{"formula": "Li6MgTe4", "sg": "P42/nmc", "case": "(201)-oriented surface, against: InP", "xc": "band alignment (HSE06, as a correction to r²SCAN+rVV10)", "E_CBM − E_CBM(InP) for the most stable facet in HSE06 [eV]": 2.37, "VBO for holes coming from InP (HSE06, most stable face) [eV]": -0.45, "minimum band offset relative to InP (HSE06) [eV]": -0.45}
{"formula": "LiO3Sb", "sg": "R-3", "case": "(0001)-oriented surface, against: InP", "xc": "band alignment (HSE06, as a correction to r²SCAN+rVV10)", "E_CBM − E_CBM(InP) for the most stable facet in HSE06 [eV]": 0.94, "VBO for holes coming from InP (HSE06, most stable face) [eV]": 2.52, "minimum band offset relative to InP (HSE06) [eV]": 0.94}
{"formula": "alpha-GaHO2", "case": "(010)-oriented surface, against: InP", "xc": "band alignment (HSE06, as a correction to r²SCAN+rVV10)", "E_CBM − E_CBM(InP) for the most stable facet in HSE06 [eV]": 0.73, "VBO for holes coming from InP (HSE06, most stable face) [eV]": 3.08, "minimum band offset relative to InP (HSE06) [eV]": 0.73}
{"formula": "KLi2NbS4", "sg": "I-42m", "case": "(101) surface, against: InP", "xc": "band alignment (HSE06, as a correction to r²SCAN+rVV10)", "remark": "about 1.5 eV less on a face of like energy", "E_CBM − E_CBM(InP) for the most stable facet in HSE06 [eV]": 1.55}
{"formula": "NaLi5MgTe4", "sg": "Pmmn", "case": "(201) surface, against: InP", "xc": "band alignment (HSE06, as a correction to r²SCAN+rVV10)", "E_CBM − E_CBM(InP) for the most stable facet in HSE06 [eV]": 2.56, "VBO for holes coming from InP (HSE06, most stable face) [eV]": -0.60, "minimum band offset relative to InP (HSE06) [eV]": -0.60}